Calculated properties

Crystal	Space group	Case	Method	Remark	Result	experiment
Cd2Zn4S3Se3	P3m1	neutral Zn-on-Se antisite defect (Zn_Se) (site 1 of 3), supercell of 48 atoms	HSE06	-	calculated energy separation between the highest filled and lowest empty states 0.118 eV	-
Ti2Ni3Cu3	R32	neutral Ni-on-Cu antisite, 32-atom cell, from the pure elements	HSE06	doubtful: it includes the strain energy of another functional's geometry	defect formation enthalpy ΔH_f -0.15 eV	-
AuCuSeS3	P2_1/m	-	r2SCAN	-	a 4.627 Å; unit cell dimension b 6.935 Å; lattice parameter c 7.744 Å; β (conventional cell) 96.62 degrees	-
Fe2O3	R-3c	F incorporated on the O sublattice (F_O), 4.17% F doping	HSE06	-	largest local magnetic moment (spin contribution) 4.173 μB	-
MgZn3Hf4N8	C2	-	HSE06	-	heat of formation -1.13 eV per atom	-
CdO	Pm-3n	-	LAK	doubtful: it includes the strain energy of another functional's geometry	heat of formation -1.27 eV per atom	CdO (NaCl structure, Fm-3m): formation enthalpy = -61 kcal/mol
CsAuSe2S	C2/c	(001) surface, 10.6 Å film	HSE06	-	calculated minimum direct band gap 2.676 eV	-
W2NCl8	P-1	F incorporated on the Cl sublattice (F_Cl) (site 4 of 4), 1-in-24 replacement	rVV10	-	near-Fermi-level density of states (DOS, window half-width ≈ 0.4 eV) 0.583 states/eV per atom	-
RhPd5	P4/mmm	-	PBEsol	-	cell volume per atom 14.4 Å³/atom	-
Zn8S5SeTe2	P3m1	neutral Zn vacancy (V_Zn) (site 3 of 8), supercell of 48 atoms	optB86b-vdW	doubtful	net spin magnetisation per cell 0.257 μB; largest local magnetic moment (spin contribution) 0.044 μB	-
MgCuP	P63mc	(11-20) surface, 7.9 Å film	vdW-DF2	-	electron affinity χ 3.78 eV	-
LiRaAgAs2	I-4m2	(100) surface plane, 6.9 Å thick film	MVS	-	near-Fermi-level density of states (DOS, window half-width ≈ 0.2 eV) 0.204 states/eV per atom	-